Calculated properties

elementary step *BOC(CF₃)(CHC(CF₃)(O)) → *hfac + *B over Ir(211), hfac: hexafluoroacetylacetonate | rev-vdW-DF2 | boron-oxygen distance in the activated complex (bond being broken) 2.14 Å | transition-state imaginary-mode wavenumber with immobile slab atoms, sign dropped 136 cm^-1 | net Bader charge of the adsorbate at the transition state -0.78 e | zero-point energy correction to the forward activation energy -0.06 eV
Sc-substituted wurtzite GaN (20.8% cation-site substitution), unstressed single-domain crystal, disorder represented by a single Ga₃₈Sc₁₀N₄₈ quasirandom cell | r2SCAN+rVV10 (remark: not checked against measurements) | elastic tensor component C11 310 GPa | elastic tensor component C12 140 GPa | elastic tensor component C13 118 GPa | elastic tensor component C33 293 GPa | elastic tensor component C44 82 GPa
the reaction SiH2I* → SiH2* + I* on Si-terminated TaSi2(10-12) | harmonic transition-state theory on rev-vdW-DF2 (remark: this method missed its lab check on barriers; the surface itself rearranges) | lg(k_rev/s⁻¹) at 300 °C, site-normalised, unit coverages 4.7
amorphous InGaZnO_x (In/Ga/Zn molar ratio 1/1/4), Ga atom (neighbours O at 1.83, 1.84 and 1.84 Å; H at 1.65 Å; nearest metal Zn at 2.88 Å; 1.65 Å from the defect) at an O vacancy holding one H (charge -1; as H on metal; the missing O was bonded to 1 Ga and 2 Zn; nearest metals Ga at 1.9 Å, Zn at 2.0 Å, Zn at 2.5 Å, Zn at 3.5 Å and Zn at 3.6 Å) | DFT-r2SCAN (remark: not checked against measurements; a learned potential made the glass; metals trap two of the electrons, and in HSE06 such forms are almost never as stable as charge +1; includes a lasting rearrangement of the glass; without the cell's charged background, about 0.2 eV higher per unit of positive charge; with the core hole its sign may differ) | Ga 1s XPS binding energy shift (initial-state approximation) referenced to the mean of all Ga sites in the defect-free film 0.35 eV | initial-state ΔBE(Ga 1s) vs. the same atom without the defect 0.88 eV
CH2CHCHCH2 adsorbed on Si-terminated C54-TiSi2(111) | RPBE//rev-vdW-DF2 (remark: the same calculation in rev-vdW-DF2 missed its lab check) | adsorption energy E_ads (negative = bound) -0.40 eV | formation energy (reference species: CH₄(g), H₂(g)) 4.66 eV
GaN(0001), with three Cl for every four top Ga atoms, reaction Ga* + Cl* + Hacac(g) → Ga(acac)* + HCl(g) at a top Ga atom (originally bonded to 3 N and 2 Cl), cell area 1.05 nm² | RPBE//r2SCAN+rVV10 (remark: not checked against measurements; the polar slab has an unscreened field) | reaction energy of ligand uptake 1.36 eV
beta-Ga₂O₃, migration of the Au interstitial, path: the lowest for long-range travel along one line, charge +1 | DFT-r2SCAN (remark: not checked against measurements) | lowest principal value of the migration dipole tensor, P_saddle − ⟨P_ground⟩ with the ground state averaged over its orientations (positive when it dilates the lattice) -3.0 eV | intermediate principal value of the saddle-point elastic dipole tensor relative to the orientation-averaged ground state (positive = expansive) -0.3 eV | largest eigenvalue of ΔPij = Pij(saddle) − ⟨Pij(ground state)⟩ averaged over orientations (positive for lattice expansion) 3.7 eV
amorphous InGaZnO_x (In/Ga/Zn molar ratio 5/1/6), O atom (bonded to 1 In, 1 Ga and 2 Zn at 1.88 to 2.15 Å), quenched structure 2, no defects | r2SCAN with semicore states (remark: such values missed their lab check; a learned potential made the glass) | ¹⁷O C_Q 1.76 MHz
interstitial O at the 180° domain wall on (010) in polar orthorhombic (Pca21) HfO2, unflipped tetragonal distortion, zero polar-layer shift across the wall, q = -2, defect at x = 0, y = 0, z = 0.5 of the nonpolar parent cell, areal density 1/(53 Å²) on the wall | LDA on r2SCAN+rVV10 geometries (remark: not checked against measurements; the defect partly reverses its neighbours; the defect changes its form as the wall passes; uncorrected for its images' field, which can attract the wall) | magnitude of the energy change of the defect from one domain to the other 0.001 eV
gas-phase abstraction Co(tmeda)Cl2 + SiH3 → Co(tmeda)Cl + SiH3Cl, tmeda: tetramethylethylenediamine | ωB97X-D3(BJ) | length of the reacting Co–Cl bond in the first reactant 2.21 Å | Mayer bond order of the reacting Co-Cl bond in the first reactant 0.85 | atomic charge of Co in the first reactant from Hirshfeld population analysis 0.26 e
Cl at the Σ9 (221)[1-10] symmetric tilt grain boundary in fcc Rh, substituting on the most open Rh site, one solute atom per 0.87 nm² | DFT-r2SCAN (remark: this method missed its lab check) | segregation energy relative to a substitutional site in bulk Rh (negative = favorable segregation) -1.24 eV
interstitial O in amorphous In-Ga-Zn oxide (In:Ga:Zn = 10:1:1), at a site where it rests at charge 0 as a peroxide ion, with O bonded to In at 2.18 Å, In at 2.26 Å, and O bonded to In at 2.16 Å, In at 2.22 Å | DD-PBE0 (remark: a learned potential made the glass; not checked against measurements, and a related check on crystals missed; a single hole may be bound too weakly; one site in one model) | (0/-) thermodynamic transition level below the conduction band edge 0.48 eV | (-/2-) thermodynamic transition level below the conduction band edge 1.12 eV | (0/-) thermodynamic transition level above the valence band edge 2.29 eV | (-/2-) thermodynamic transition level above the valence band edge 1.65 eV
gas-phase dissociative electron attachment e⁻ + SiEtCl → SiEt + Cl⁻ | PBE0-D3(BJ)//ωB97X-D3(BJ) (remark: not checked against measurements) | 0 K thermochemical threshold energy 0.98 eV
amorphous InGaZnO_x (In/Ga/Zn molar ratio 1/2/1), In atom (bonded to 5 O; 3.86 Å from the defect) at an O vacancy holding one H (charge -1; as H on metal; the missing O was bonded to 1 In, 1 Ga and 1 Zn; nearest metals In at 2.0 Å, Zn at 2.1 Å, Ga at 2.6 Å, Ga at 3.2 Å and Zn at 3.5 Å) | HSE06 on r2SCAN geometries (remark: such values missed their lab check, which had only other elements; a learned potential made the glass; metals trap two of the electrons, and in HSE06 such forms are almost never as stable as charge +1; includes a lasting rearrangement of the glass; the sign means little, as η is near 1) | indium-115 quadrupolar coupling C_Q 250 MHz
methylated amorphous SiO2 (a model of SiOCH), with 2.8 Si-CH3 and 1.4 OH per nm², reaction [C2H3O2]* + CoCp2 → C5H5* + [C2H3O2]Co(C5H5) (CoCp2 = bis(cyclopentadienyl)cobalt) at a full inhibitor layer of acetic acid (bound by AcOH + OH* → C2H3O2* + H2O; 0.7 per nm²), 1.45 nm² cell | rev-vdW-DF2//r2SCAN+rVV10 (remark: not checked against measurements; one patch of a glass that a learned potential made; the by-product is still bonded; the slab may have a lower form) | energy of the byproduct-bound intermediate relative to the separated reactants 1.15 eV
Cl on O's site in amorphous In-Zn oxide (In:Zn = 1:3), Fermi level at the conduction band minimum, against ½Cl2 and ½O2 | DFT-r2SCAN (remark: a learned potential made the glass; not checked against measurements; the sites that gave a value needn't be typical; some sites trap no further electrons; some of its traps are shallow in r2SCAN, and may ionise in a larger cell) | formation energy spread (1σ) over sites at charge -1 0.83 eV